Calculated properties

formula, space group, system, method, remark, result
amorphous oxide with a metal composition of In:Ga:Zn = 3:1:1, -, "O atom (neighbours In at 2.11 Å (which has 6 O), In at 2.11 Å (5 O), In at 2.17 Å (6 O), In at 2.58 Å (4 O); 3.72 Å from the defect) at an O vacancy holding one H (charge -1; as H on metal; the missing O was bonded to 2 In and 2 Zn; nearest metals Zn at 1.9 Å, In at 2.2 Å, In at 2.3 Å, Zn at 2.3 Å and Zn at 3.0 Å)", LAK ΔSCF on r²SCAN geometries, "not checked against measurements; a learned potential made the glass; it may ionize in a larger cell; metals trap two of the electrons, and in HSE06 such forms are almost never as stable as charge +1; without the cell's charged background, about 0.2 eV higher per unit of positive charge", core-electron binding energy shift ΔCEBE of O 1s from the O mean in the defect-free film -0.23 eV
glassy phosphosilicate network of composition Si32P4O74 with 0.125 P atoms per Si, -, "reaction Si-O + CH3OH → Si-OCH3 + H-O of one molecule with one Si-O bond, at one 1.63 Å bond picked for a low transition state, with the attacked Si bonded to 4 O, and the leaving O to 1 P and 1 Si at an angle of 155° to the bond", r²SCAN+rVV10, not checked against measurements; the glass is a bond-switching model, E(pre-reaction complex) − E(empty glass) − E(free molecule) -0.55 eV
"hydroxylated (101) surface of α-cristobalite SiO2, 4.9 OH nm⁻², all single silanols", -, "reaction O-Cr(acac)2* + H2O → O-Cr(OH)(acac)* + Hacac (co-reactant's ligand exchange; following O-H* + Cr(acac)3 → O-Cr(acac)2* + Hacac; the grafted Cr is bonded to one O and one OH of the surface), 1.63 nm² cell", RPBE//r²SCAN+rVV10, r2SCAN+rVV10 missed its lab check on barriers; a lower path may exist; the saddle may be that of another motion, "Ea (relative to the adsorbed state) 1.10 eV; apparent activation energy (TS relative to the separated reactants) 0.72 eV; Eb,rev referenced to the adsorbed products 0.06 eV"
amorphous HfO2 on amorphous In3GaZn2O8, -, O atom (bonded to 1 Ga at 1.97 Å and 2 Hf at 2.09 to 2.16 Å; 2.5 Å from the defect's centre; 0.6 Å into the amorphous HfO2 from the interface) at an O vacancy (charge 0; 0.5 Å into the amorphous In3GaZn2O8 from the interface) in a stack, r²SCAN ΔSCF on HSE06 geometries, atoms' shifts narrowly missed their lab check; one small model of the interface, O 1s binding energy shift relative to the average inside the defect-free amorphous HfO2 0.03 eV
a-InZnO (In:Zn = 1:5), -, "O atom (bonded to 2 In and 2 Zn; 2.88 Å from the defect) at an O vacancy holding one H (charge -1; as H on metal; the missing O was bonded to 1 In and 3 Zn; nearest metals Zn at 1.7 Å, Zn at 1.9 Å, In at 2.1 Å, Zn at 2.6 Å and Zn at 2.9 Å)", HSE06 on r²SCAN geometries, "such values missed their lab check; a learned potential made the glass; it may ionize in a larger cell; metals trap two of the electrons, and in HSE06 such forms are almost never as stable as charge +1", ¹⁷O quadrupolar coupling constant C_Q -1.53 MHz
Ir(CH2CHCH2)3* → Ir(CH2CHCH2)2(CH2CHCH)* + H* on Ir(211) precovered with 5.5 H/nm², -, 1.82 nm² cell, RPBE//rev-vdW-DF2, "the barrier may be too high, as the path starts above the reactants' lowest state", energy barrier for the surface reaction from the adsorbed initial state 0.53 eV; ΔETS relative to the clean surface (gas-phase reference for both) 2.56 eV
amorphous In-Ga-Zn oxide (In:Ga:Zn = 2:1:3), -, "O atom (of a hydroxyl; neighbours Ga at 1.90 Å (which has 4 O), In at 2.61 Å (6 O); H at 0.984 Å; 0.98 Å from the defect) at interstitial H (charge +1; as a hydroxyl; nearest metals Ga at 2.4 Å, In at 2.6 Å, In at 2.7 Å, In at 2.8 Å and In at 3.1 Å)", LAK with a full core hole on r²SCAN geometries, such values missed their lab check; a learned potential made the glass, shift in the O K-edge absorption threshold with respect to the same atom without the defect 1.91 eV; centre-of-gravity shift of the O K-edge absorption spectrum with respect to the same atom in the defect-free cell 1.07 eV
bare Cu(111), -, "O atom (in H3OSi; bonded to H and Si) of reacted SiH3(OH) (split into H3OSi (on Cu) and H (on Cu)), coverage 1.14 per nm²", r²SCAN on r²SCAN+rVV10 geometries, other products may be lower, atoms-in-molecules (AIM) charge on O in the ground state -1.45 e; Bader charge of O with the core hole (hole charge included) -0.92 e; Bader electrons gained by the adsorbate upon core-hole creation (overestimates the charge transfer) 0.65
Ru(0001) with a quarter monolayer of atomic oxygen adsorbed at hcp hollows in a (2×2) arrangement, -, "O atom (in C12H9Co2O6; bonded to C; O-C 1.18 Å) of reacted dicobalt hexacarbonyl tert-butylacetylene (split into C12H9Co2O6 (on O and Ru) and H (on Ru)), coverage 0.57 per nm²", PBEsol ΔSCF on r²SCAN+rVV10 geometries, not checked against measurements; other products may be lower, "ΔEB(O 1s) + Φ(adsorbate-free surface), relative to gaseous Co2(CO)6(HC≡CtBu), O bonded to C -3.08 eV"
a-InGaO (In:Ga = 1:1), -, "12 O atoms (those within 4 Å of the defect) at an O vacancy (charge 0; the missing O was bonded to 3 In and 1 Ga; nearest metals In at 1.7 Å, In at 2.0 Å, In at 2.4 Å, Ga at 2.4 Å and Ga at 3.4 Å)", r2SCAN, not checked against measurements; a learned potential made the glass, "mean O 1s binding energy shift in the initial-state approximation, relative to the same atoms without the defect 0.12 eV"
"Ce-doped β-Ga2O3 (C2/m, 1.67% of Ga sites substituted, 6.3×10²⁰ cm⁻³)", -, "periodic array of neutral dopants, site beside 6 O, at the undoped r2SCAN lattice, no spin-orbit coupling", LAK on r²SCAN geometries, "not checked against measurements; dopant states pin the Fermi level, so the carrier count is an estimate", EF − EC 0.347 eV
otherwise hydrogen-terminated Ge(110) surface, -, "band of the bend of GeH bonded to three Ge (2 modes per cell) beside the reacting site before the step SiH3CH3(g) → SiH2CH3* + H* (at two bonded surface atoms (bare Ge and bare Ge)), 1.4 nm² cell", r²SCAN+rVV10, -, ω_harm (intensity-weighted mean) 579 cm^-1; harmonic wavenumber with deuterium substituted for hydrogen 413 cm^-1
monoclinic HfO2, "P2_1/c, no. 14", "interstitial N atom complexed with Ti on the Hf site, net spin 1 μB at charge -2 and 0 μB at charge -3, in a metastable form at charge -2", HISS, one charge is never the lowest (negative U); the same atoms are lower as another defect; such values missed their lab check, "photon energy of vertical emission on electron capture at charge -2, if radiative 1.35 eV; vertical photoionisation energy for electron release from charge state -3 5.10 eV"
amorphous oxide with a metal composition of In:Ga:Zn = 1:3:6, -, "Zn atom (bonded to 4 O at 1.92 to 2.05 Å) (the higher in coupling of 2 such), defect-free, quenched sample 7", LAK on r²SCAN geometries, such values missed their lab check; a learned potential made the glass, ⁶⁷Zn C_Q 27.9 MHz
Al(N(CH3)2)Cl2 adsorbed on Al-terminated NiAl(100), -, -, detailed balance with unit sticking on RPBE//rev-vdW-DF2, the same calculation in rev-vdW-DF2 missed its lab check on binding energies, log10(k_des/s⁻¹) at 200 °C -0.8; log10(k_des/s⁻¹) at 300 °C 2.5; log10(k_des/s⁻¹) at 400 °C 4.8
β-Si3N4(0001) with 6.0 NH2 and 6.0 NH per nm², -, "C atom (in a molecule with no bond to the surface; bonded to H, 2 C and Hf; one of 10 alike) of intact adsorbed HfCp2Cl2, coverage 0.67 per nm²", PBEsol ΔSCF on r²SCAN+rVV10 geometries, "its lab check passed, but had no case like this", "EB(C 1s) (adsorbate-free surface E_vac = 0, calibrated to one experimental line) 289.18 eV"